Computed values

Q: What does r2SCAN+rVV10 give for Ga3S7 (Cc, no. 9)?
A: The volume is 23.3 Å^3/atom.

Q: What does r²SCAN give for BaCoGaN2 (R-3m, no. 166)?
A: The crystal density is 5.37 g/cm³, the decomposition energy (negative if stable) is 295 meV/atom, the crystal binding energy relative to isolated atoms is 4.13 eV/atom and the density of states at the Fermi energy is 0.28 per eV per atom.

Q: What does r²SCAN give for LuNbO3 (P-1, no. 2)?
A: The formation energy from the elements is -3.19 eV/atom.

Task: estimate the r2SCAN+U+rVV10 result for the (01-12) surface of Cu2MoO4 (R-3).
Answer: VBM depth below vacuum 5.79 eV

Q: What does HSE06 give for CaNi2O3(O2) (Pmmn)?
A: The calculated E_g is 1.91 eV.

Task: estimate the r2SCAN+rVV10 result for InMoO6 (C2/m, no. 12).
Answer: formation energy from the elements -1.59 eV/atom

Task: estimate the r²SCAN result for InTaO (P4/nmm, no. 129).
Answer: volume 15.5 Å^3/atom

Task: estimate the r²SCAN result for K2RuO2 (I4/mmm, no. 139).
Answer: volume 21.8 Å^3/atom

Q: What does r2SCAN+rVV10 give for Ag2ZnSiS4 (Pc, no. 7)?
A: The formation energy from the elements is -0.60 eV/atom.

Q: What does r²SCAN give for LuMn4Si3N (Cmcm)?
A: The maximum atomic magnetic moment μ_max is 2.64 Bohr magnetons and the saturation magnetisation μ_0M_s is 1.04 T.

Task: estimate the r²SCAN result for the (111) surface of fluorite-type CoSi2 (Fm-3m) (no spin).
Answer: surface energy 1.67 J/m²

Q: What does r²SCAN give for Li3BaHoO4 (P21/m)?
A: The crystal density is 5.16 g/cm³ and the decomposition energy (negative if stable) is 65 meV/atom.

Task: estimate the derived from r2SCAN and from the RPA on formation and cohesion (on r2SCAN's orbitals) result for MgHfF6 (Fm-3m, no. 225).
Answer: random-phase approximation energy of formation relative to the DFT value 0.08 eV/atom

Q: What does PBEsol+DMFT at 600 K with a fixed double counting, paramagnetic give for ThFe4Al8 (I4/mmm, no. 139) (double counting: fixed, kelvin: 600)?
A: The DMFT spectral gap in the paramagnetic state is 0.0 eV, the DMFT quasiparticle mass enhancement m*/m_b is 2.79, the coefficient of the T-linear electronic heat capacity per formula unit in DMFT is 136.3 mJ/(mol K²), the maximum persistent local magnetic moment along one axis in the paramagnetic state (DMFT) is 1.11 Bohr magnetons and the maximum root-mean-square z component of the instantaneous local moment in DMFT is 1.99 Bohr magnetons.

Task: estimate the diffusion Monte Carlo on cohesion (with LDA's fixed nodes) result for ZrP2O5F4 (P21/m, no. 11).
Answer: DMC cohesive energy 5.58 eV/atom

Q: What does r²SCAN give for Mn2Pd (Pnma, no. 62)?
A: The net spin moment is 0.07 μ_B/atom.

Q: What does r2SCAN+U+rVV10 give for CdMnGeO4 (Pnma, no. 62)?
A: The crystal density is 5.58 g/cm³ and the decomposition energy (negative if stable) is 1 meV/atom.

Task: estimate the r2SCAN+rVV10 result for YAlAs2 (P21/c, no. 14).
Answer: calculated E_g (direct) 1.23 eV

Q: What does diffusion Monte Carlo on cohesion (with LDA's fixed nodes) give for Y3O3TeCl (P4/nmm)?
A: The DMC cohesive energy is 6.47 eV/atom.

Task: estimate the r²SCAN result for Cs2K2LiInSn3 (P1, no. 1).
Answer: crystal density 3.59 g/cm³, decomposition energy (negative if stable) 35 meV/atom and crystal binding energy relative to isolated atoms 2.19 eV/atom

Task: estimate the r²SCAN result for Y3Cu5 (Cmcm, no. 63).
Answer: crystal density 6.47 g/cm³, decomposition energy (negative if stable) 6 meV/atom, crystal binding energy relative to isolated atoms 4.22 eV/atom and density of states at the Fermi energy 0.62 per eV per atom

Q: What does r²SCAN give for a (10-10)-oriented surface of Co2BeB (P-6m2, no. 187)?
A: The surface energy is 2.26 J/m².

Task: estimate the r²SCAN result for V2Al5C5 (P63/mmc, no. 194).
Answer: crystal density 3.80 g/cm³, decomposition energy (negative if stable) 183 meV/atom, crystal binding energy relative to isolated atoms 5.62 eV/atom and density of states at the Fermi energy 0.22 per eV per atom

Q: What does r²SCAN give for ordered Ta1.5Nb1.5Ir11 (R3, no. 146)?
A: The net spin moment is 0.00 μ_B/atom.

Q: What does r²SCAN give for Pt3RhO5 (Pm)?
A: The volume is 12.4 Å^3/atom.

Q: What does r2SCAN+rVV10 give for NaScTe2 (R-3m, no. 166)?
A: The crystal density is 4.72 g/cm³, the decomposition energy (negative if stable) is -95 meV/atom and the crystal binding energy relative to isolated atoms is 4.00 eV/atom.

Q: What does r²SCAN give for Eu3Cu2Se4 (P-1, no. 2)?
A: The crystal density is 6.58 g/cm³, the decomposition energy (negative if stable) is 34 meV/atom, the crystal binding energy relative to isolated atoms is 4.32 eV/atom and the density of states at the Fermi energy is 0.92 per eV per atom.

Task: estimate the r²SCAN result for Cu4ZnO3 (P2/m, no. 10).
Answer: maximum atomic magnetic moment μ_max 0.61 Bohr magnetons, saturation magnetisation μ_0M_s 0.01 T, unsigned degree of spin polarisation at E_F 23 % and ferromagnetic stabilization energy relative to the lowest competing magnetic order -40.9 meV per magnetic atom

Task: estimate the r²SCAN result for famatinite-type In0.25Ga0.75N.
Answer: bulk modulus B 180 GPa

Task: estimate the r²SCAN result for chalcopyrite zinc germanium nitride (nonmagnetic calculation).
Answer: formation energy from the elements -0.33 eV/atom

Task: estimate the r2SCAN+rVV10 result for Zn2OS (P21, no. 4).
Answer: calculated E_g (direct) 1.43 eV

Q: What does r²SCAN give for Fe7Co8In (Pm-3m)?
A: The crystal density is 8.55 g/cm³, the decomposition energy (negative if stable) is 41 meV/atom, the crystal binding energy relative to isolated atoms is 4.71 eV/atom and the density of states at the Fermi energy is 0.23 per eV per atom.